Simulation summary

At the HISS level, an O vacancy near the interface of amorphous HfO2 on monolayer WSe2 (2.0 Å into the amorphous HfO2 from interface 1) (remark: one site in one model; shallow levels aren't counted; the defect moves or rebonds away from this site; includes a wider rearrangement of the stack; a lower structure may be missing) shows a stable charge across the gap of monolayer WSe2 of 2 e.